Crystal  Space group  Case  Theory  Remark  Result
monoclinic HfO$_{2}$  P2$_{1}$/c, monoclinic  La$_\text{Hf}$-Sc$_\text{Hf}$ complex, charge -1, spin 1/2, about C1 symmetry, nucleus: O with 3 Hf at 2.04 to 2.13 Å, 4.88 Å from the atom with the most spin  HSE06  this charge is never the stable one  isotropic ¹⁷O hyperfine coupling a -3.21 MHz; axial ¹⁷O hyperfine coupling b (A∥ = a + 2b) -2.84 MHz; quadrupole coupling eQVzz/h of ¹⁷O 0.74 MHz; field-gradient asymmetry η 0.79; net spin on the atom (in its Voronoi cell) 0.015 electrons; net p spin on the atom (in its PAW sphere) 0.013 electrons
(111) face of bare iridium  -  ordered monolayer of the carboxylic acid C3H6O2 (R-COOH → RCOO* + ½ H2, R = ethyl), 3.93 molecules per nm², 1 per cell  r2SCAN+rVV10 on rev-vdW-DF2 geometries  this kind of calculation missed its lab check; such changes were mostly too negative  change in work function on coating -2.03 eV
HfSiO$_{4}$ (amorphous)  -  reaction Si-O + NH3 → Si-NH2 + H-O of one molecule with one Si-O bond, at one 1.62 Å bond picked as typical, with the attacked Si bonded to 4 O, and the leaving O to 2 Si at an angle of 138° to the bond  transition-state theory on r2SCAN+rVV10  not checked against measurements; a learned potential made the glass; other bonds change too; includes the molecule's move from another atom, where it may react more easily; no tunnelling or back reaction  log10 of the prefactor in s⁻¹ (including the zero-point term, 25 °C) 16.1; log10 of the prefactor in s⁻¹ (including the zero-point term, 400 °C) 14.7; log10 of the prefactor in s⁻¹ (including the zero-point term, 900 °C) 14.3
interstitial H in amorphous In-Sn-Zn-O with an In:Sn:Zn atomic ratio of 1:1:1  -  150-atom sample no. 2, Fermi level at the conduction band minimum, against ½H2  HSE06 (relaxed in HSE06)  a learned potential made the glass; not checked against measurements; includes a lasting rearrangement of the glass  formation energy at the most stable site (charge -1, as a hydroxyl beside two trapped electrons) -0.23 eV
Si-Si scission by F⁻(aq) (Si model cluster: Si(OH)$_{3}$-Si(SiH$_{3}$)$_{3}$)  -  3 further explicit waters, etchant at 1 mol/L, associative path  PBE0-D3(BJ)/SMD//B3LYP-D4  this method missed its lab check; the vibrations don't confirm a saddle  Gibbs energy of the second transition state relative to the separated reactants (Si-Si breaks, 25 °C) 30.0 kJ/mol
a-InGaZnO (In:Ga:Zn = 2:1:3)  -  O atom (bonded to 2 In and 2 Zn; 3.07 Å from the defect) at interstitial H (charge +1; as a hydroxyl; nearest metals Ga at 2.2 Å, Zn at 2.4 Å, Zn at 2.6 Å, Ga at 2.9 Å and In at 2.9 Å)  LAK on r2SCAN geometries  such values missed their lab check; a learned potential made the glass; the sign means little, as η is near 1  quadrupole coupling C_Q of ¹⁷O -2.24 MHz
a-InGaZnO (In:Ga:Zn = 4:1:1)  -  O atom (bonded to 3 In; 2.82 Å from the defect) at interstitial H (charge -1; as a hydroxyl; nearest metals In at 2.5 Å, In at 2.5 Å, Zn at 2.5 Å, In at 2.8 Å and In at 3.0 Å)  r2SCAN  such values missed their lab check; a learned potential made the glass; metals trap two of the electrons, and in HSE06 such forms are almost never as stable as charge +1; includes a lasting rearrangement of the glass  quadrupole coupling C_Q of ¹⁷O 5.48 MHz; field-gradient asymmetry η 0.33
monoclinic ZrO$_{2}$  -  Ca$_\text{Zr}$-Cl$_\text{O}$ complex, charge -2, spin 1/2, on the O site with 3 Zr at a mean 2.09 Å, about C1 symmetry  DD-PBE0 on HSE06 geometries  -  net spin on all the Ca atoms 0.00 electrons; net spin on all the Cl atoms 0.01 electrons; net spin on all the O atoms 0.28 electrons; net spin on all the Zr atoms 0.70 electrons
Mo$_{2}$C  Pbcn, orthorhombic  interstitial S diffusion, at rest S takes a site of C and pushes that atom out, at the highest saddle for diffusion within the (010) plane, S next to 6 Mo and 2 C, host C displaced off the lattice sites  r2SCAN  -  Bader charge of S -1.01 e; Bader volume of S 13.6 Å³
InGaZnO4  P2/m  W on In's site next to interstitial O, with its cations ordered, on the In site with 6 O neighbours at a mean 2.19 Å, net spin 0 μB at charge +3 and 1 μB at charge +2, in a metastable form at charge +3  r2SCAN  one charge is never the lowest (negative U)  mass-weighted displacement ΔQ between the charge states (+3/+2) 6.17 amu^½ Å; largest displacement of an atom between the charge states (+3/+2) 0.55 Å
clean α-Al$_{2}$O$_{3}$(0001) slab  -  surface Al atom (bonded to 3 O, and to O of the adsorbate; 0.5 Å above the adsorbate-free surface's top heavy atom) beside intact adsorbed HCHO, coverage 0.73 per nm²  r2SCAN+rVV10  -  shortest bond length Al-O 1.71 Å; longest bond length Al-O 1.88 Å; bond length Al-O (to the adsorbate) 1.75 Å
gaseous Ni(PF3)3  -  name: tris(trifluorophosphine)nickel  binary-encounter-Bethe (BEB) theory on G0W0 levels//ωB97X-D3(BJ)  not checked against measurements  electron-impact ionization rate coefficient (Maxwellian electrons, kT = 2 eV) 3.6e-16 m³/s; electron-impact ionization rate coefficient (Maxwellian electrons, kT = 3 eV) 2.5e-15 m³/s; electron-impact ionization rate coefficient (Maxwellian electrons, kT = 5 eV) 1.7e-14 m³/s; electron-impact ionization rate coefficient (Maxwellian electrons, kT = 10 eV) 1e-13 m³/s
bare Ge(100), with buckled dimers (p(2×2))  -  band of the antisymmetric C-H stretch of CH2 bonded to C and N (the lower in wavenumber of 2 such; one mode per cell) at the reacting site after the step Hf(NEtMe)4 → Hf(NEtMe)3* + NEtMe*, 1.3 nm² cell  PBEsol  not checked against measurements; another conformer than in r2SCAN+rVV10; the product may have lower forms; rough, from few k-points  infrared intensity (per cell, summed over both in-plane directions) 31 km/mol
alpha-cristobalite SiO$_{2}$ (101) surface carrying 4.9 × 10¹⁴ single silanols/cm²  -  band of the umbrella of CH3 bonded to Mo (one mode per cell) at the reacting site after the step O-MoCl4* + AlMe3 → O-MoMeCl3* + AlMe2Cl (earlier: MoCl5 binds at O-H and loses Cl as HCl), 1.6 nm² cell  r2SCAN+rVV10  such values missed their lab check in r2SCAN+rVV10; the product may have lower forms  harmonic wavenumber 1182 cm-1; harmonic wavenumber with D in place of H 915 cm-1
amorphous indium zinc oxide with an atomic In:Zn ratio of 2:1  -  O atom (bonded to 2 In and 1 Zn at 2.04 to 2.12 Å), defect-free, quenched sample 4  r2SCAN with semicore states  such values missed their lab check; a learned potential made the glass; the sign means little, as η is near 1  quadrupole coupling C_Q of ¹⁷O 5.01 MHz
diamond cubic Si  -  Au$_\text{Si}$-Na$_\text{i}$ complex, in its lowest form at each charge  r2SCAN  the spin is unsure  transition level above valence band (0/-1) 0.59 eV; pressure coefficient of the transition level's height above the valence band (0/-1) 6 meV/GPa; pressure coefficient of the transition level's depth below the conduction band (0/-1) -24 meV/GPa
SiC  F$\bar{4}$3m, cubic  B interstitial at the C-core 90° Shockley partial dislocation, Burgers vector 1/6⟨112⟩, line along ⟨110⟩, glide plane (111), core structure: glide set, with the double-period reconstruction, one defect per 12.3 Å of line  dielectric-dependent r2SCAN hybrid on r2SCAN geometries  the same calculation in r2SCAN missed its lab check in Si  binding energy to the dislocation (positive if they attract, Fermi level at mid-gap, charge +1 at the core and +3 in the bulk) 4.64 eV
monoclinic-phase HfO$_{2}$(010) capacitor with Mo(110) electrodes and 5.6 excess O atoms per nm²  -  O atom (bonded to 2 Hf at 2.02 to 2.06 Å and 1 Mg at 2.06 Å; bonded to the added Mg; 4.5 Å into the monoclinic HfO2(010) from the electrode's outer plane) at Mg on Hf's site (3.2 Å into the monoclinic HfO2(010) from the electrode's outer plane) in a stack  LAK ΔSCF on r2SCAN geometries  atoms' shifts narrowly missed their lab check; one small model of the interface; the oxide's binding energies are probably too high  core-level O 1s binding energy (from the Fermi level, calibrated to one measured line) 530.27 eV
amorphous indium gallium oxide with an atomic In:Ga ratio of 3:1  -  In atom (bonded to 6 O; 3.71 Å from the defect) at an O vacancy (charge +2; the missing O was bonded to 3 In and 1 Ga; nearest metals In at 2.2 Å, Ga at 2.2 Å, In at 2.3 Å, In at 2.5 Å and In at 3.3 Å)  r2SCAN  not checked against measurements; a learned potential made the glass; the structure isn't a minimum in HSE06; without the cell's charged background, about 0.2 eV higher per unit of positive charge; with the core hole its sign may differ  initial-state In 1s binding-energy shift (relative to its element's mean in the defect-free film) 0.37 eV; initial-state In 1s binding-energy shift (relative to the same atom without the defect) 0.34 eV
V_Si near the interface of HfO$_{2}$-capped SiO$_{2}$ on Si(001)  -  7.2 Å into the Si from interface 1, the upper (001) face of Si against SiO2, at a site bonded to 4 Si  HISS  one site in one model; one charge is only metastable; a nearby site is lower; a lower state of another sort isn't counted; the same calculation in HSE06 missed its lab check  transition level above valence band of Si (+2/+1) -0.03 eV
wurtzite AlN  P6$_{3}$mc, hexagonal  Sc$_\text{Al}$-Va$_\text{N}$ complex, charge -1, spin 1, about Cs symmetry, nucleus: Al with 4 N at 1.86 to 1.93 Å, 3.05 Å from the atom with the most spin  DD-PBE0 on HSE06 geometries  the isotropic part lacks core polarization  isotropic ²⁷Al hyperfine coupling a -4.94 MHz; axial ²⁷Al hyperfine coupling b (A∥ = a + 2b) 1.29 MHz
SiHCl$_{2}$ on EtCp-precovered (1.9 nm⁻²) Ni/Si-terminated NiSi(111)  -  1.54 nm² cell  r2SCAN+rVV10//rev-vdW-DF2  the same calculation in rev-vdW-DF2 missed its lab check on clean surfaces  formation energy (against HCl(g), SiH4(g) and H2(g)) -2.91 eV
reaction Cu(P(CH3)3)(acac)(g) + [AlCl3]2(g) + 2 H2(g) → CuAl(s) + Al(acac)Cl2(g) + P(CH3)3(g) + 4 HCl(g)  -  acac: acetylacetonate  ωB97M(2) with measured sublimation enthalpies and rev-vdW-DF2's formation energy of the solid  the same calculation in ωB97M-V missed its lab check  reaction enthalpy at 298 K 2.75 eV
WO$_{2}$Cl$_{2}$* dissociation into WO$_{2}$Cl* and Cl* on the Si-terminated (112) surface of tetragonal WSi$_{2}$ with 5.6 preadsorbed I atoms per nm²  -  1.24 nm² cell  harmonic transition-state theory on r2SCAN+rVV10//rev-vdW-DF2  the same calculation in rev-vdW-DF2 missed its lab check on clean surfaces' barriers; the surface itself rearranges; the layer rearranges into a lower form than its reference; an adsorbed state may be short-lived; the saddle has no imaginary mode on a rigid slab; counts from the reactant's rearranged layer; the top may be too high, as its layer is in a higher form than the reactant's; may include a further rebuilding of the surface; may be too fast, as any rise to the separated fragments isn't counted  log10 of the forward rate constant in s⁻¹ (200 °C) 6.8; log10 of the forward rate constant in s⁻¹ (300 °C) 7.8; log10 of the forward rate constant in s⁻¹ (400 °C) 8.5